When AlCa2P2Rh5 (P4/mbm) is calculated with r2SCAN, the plasma frequency ωp is 3.33 eV, the root mean square (RMS) electron velocity on the Fermi surface is 5.08 ×10⁵ m/s, the ρ0λ product is 23.4 ×10⁻¹⁶ Ω m², the smallest principal plasma frequency is 1.87 eV, the max. plasma freq. is 5.12 eV and the ρλ product along the best axis is 10.4 ×10⁻¹⁶ Ω m².

We ran r2SCAN on Ga3Mo (C2/m) and found that its plasma frequency ωp is 0.51 eV, its root mean square (RMS) electron velocity on the Fermi surface is 2.46 ×10⁵ m/s, its ρ0λ product is 554 ×10⁻¹⁶ Ω m², its smallest principal plasma frequency is 0.42 eV, its max. plasma freq. is 0.62 eV and its ρλ product along the best axis is 437 ×10⁻¹⁶ Ω m².

When C2Hf3N (P-3m1) is calculated with r2SCAN, the plasma frequency ωp is 5.49 eV, the root mean square (RMS) electron velocity on the Fermi surface is 9.86 ×10⁵ m/s, the ρ0λ product is 16.2 ×10⁻¹⁶ Ω m², the smallest principal plasma frequency is 4.27 eV, the max. plasma freq. is 6.00 eV and the ρλ product along the best axis is 13.5 ×10⁻¹⁶ Ω m².

We ran r2SCAN on Ir2MnTi (Fm-3m) and found that its plasma frequency ωp is 2.57 eV, its root mean square (RMS) electron velocity on the Fermi surface is 5.74 ×10⁵ m/s, its ρ0λ product is 46.3 ×10⁻¹⁶ Ω m² and its current spin polarization is 48 %.

We ran r2SCAN on AlMgNi2Y8 (Imm2) and found that its plasma frequency ωp is 1.32 eV, its root mean square (RMS) electron velocity on the Fermi surface is 1.42 ×10⁵ m/s, its ρ0λ product is 45.2 ×10⁻¹⁶ Ω m², its smallest principal plasma frequency is 1.20 eV, its max. plasma freq. is 1.38 eV and its ρλ product along the best axis is 42.0 ×10⁻¹⁶ Ω m².

When AlCaGa2 (Cmcm) is calculated with r2SCAN, the plasma frequency ωp is 4.68 eV, the root mean square (RMS) electron velocity on the Fermi surface is 7.11 ×10⁵ m/s, the ρ0λ product is 17.5 ×10⁻¹⁶ Ω m², the smallest principal plasma frequency is 4.22 eV, the max. plasma freq. is 4.92 eV and the ρλ product along the best axis is 15.9 ×10⁻¹⁶ Ω m².

We ran r2SCAN on Al5MnNi2Ti2 (P4/mbm) and found that its plasma frequency ωp is 2.03 eV, its root mean square (RMS) electron velocity on the Fermi surface is 2.20 ×10⁵ m/s, its ρ0λ product is 28.8 ×10⁻¹⁶ Ω m², its smallest principal plasma frequency is 1.96 eV, its max. plasma freq. is 2.16 eV and its ρλ product along the best axis is 23.1 ×10⁻¹⁶ Ω m².

We ran r2SCAN on TiZn2Zr3 (Cmmm) and found that its plasma frequency ωp is 2.71 eV, its root mean square (RMS) electron velocity on the Fermi surface is 2.59 ×10⁵ m/s, its ρ0λ product is 18.5 ×10⁻¹⁶ Ω m², its smallest principal plasma frequency is 2.42 eV, its max. plasma freq. is 3.18 eV and its ρλ product along the best axis is 14.6 ×10⁻¹⁶ Ω m².

We ran r2SCAN on Ba2O6OsPd (C2/m) and found that its plasma frequency ωp is 0.26 eV, its root mean square (RMS) electron velocity on the Fermi surface is 1.04 ×10⁵ m/s, its ρ0λ product is 877 ×10⁻¹⁶ Ω m², its smallest principal plasma frequency is 0.17 eV, its max. plasma freq. is 0.29 eV and its ρλ product along the best axis is 682 ×10⁻¹⁶ Ω m².

When Sr2PtScO6 (Fm-3m) is calculated with r2SCAN, the plasma frequency ωp is 2.14 eV, the root mean square (RMS) electron velocity on the Fermi surface is 2.45 ×10⁵ m/s, the ρ0λ product is 28.6 ×10⁻¹⁶ Ω m² and the current spin polarization is -92 %.

We ran r2SCAN+rVV10 on As2AuBa2Pt (P-6m2) and found that its plasma frequency ωp is 3.38 eV, its root mean square (RMS) electron velocity on the Fermi surface is 7.18 ×10⁵ m/s, its ρ0λ product is 33.1 ×10⁻¹⁶ Ω m², its smallest principal plasma frequency is 0.23 eV, its max. plasma freq. is 4.14 eV and its ρλ product along the best axis is 22.1 ×10⁻¹⁶ Ω m².

When AgGeLaSr (F-43m) is calculated with r2SCAN, the plasma frequency ωp is 2.28 eV, the root mean square (RMS) electron velocity on the Fermi surface is 5.86 ×10⁵ m/s and the ρ0λ product is 59.8 ×10⁻¹⁶ Ω m².